Calculated properties

luzonite Al0.25Ga0.75As (space group P-43m, No. 215) was studied in DFT-PBE, where its cell volume per atom equals 23.9 Å³/atom.
hexagonal YScO3 (space group P63/mmc, No. 194) was studied in DFT-PBEsol, where its bulk modulus equals 163 GPa.
Within GFN1-xTB (tight binding), monoclinic ordered AlP0.5As0.25Sb0.25 (space group Cm, No. 8) (uniaxially strained by +3% along [010]) is found to have an energy relative to the unstrained structure of 4.731 meV atom⁻¹ and a tension-positive uniaxial stress of 2.217 GPa.
tetragonal PtPd2NiSi4 (space group P4mm, No. 99) (-3.6% equibiaxial strain in (001)) was studied in DFT-PBEsol, where its energy relative to the unstrained structure equals 33.16 meV atom⁻¹ and its avg. in-plane stress (+ = tension) equals -10.41 GPa.